Simulation summary

## Al1 B1 Ga3 In1 P6 (space group P1, No. 1)
DFT-PBEsol results
direction-averaged hole mass mh (harmonic mean): 0.254 m₀
G_VRH: 54.03 GPa
isotropic Young's modulus in the Voigt–Reuss–Hill (VRH) scheme: 135.0 GPa
highest Γ-point phonon frequency of the simulation cell: 633.2 cm⁻¹
ΔH_mix relative to InGa3Al2P6 (C2) and InGa3B2P6 (C2): 12.21 meV atom⁻¹
νH: 0.250

## Cd5 Se1 Te4 (space group R3m, No. 160)
DFT (LDA) results
remark: doubtful: the gap is so narrow that the bands may be inverted
direction-averaged hole mass mh (harmonic mean): 0.096 m₀

## Ge1 O12 Si4 Sn1 (space group C2, No. 5)
DFT-PBEsol results
remark: doubtful
direction-averaged hole mass mh (harmonic mean): 3.175 m₀

## Br1 Cl2 Cs2 I3 Sn1 (space group Cm, No. 8)
DFT (LDA) results
direction-averaged hole mass mh (harmonic mean): 0.780 m₀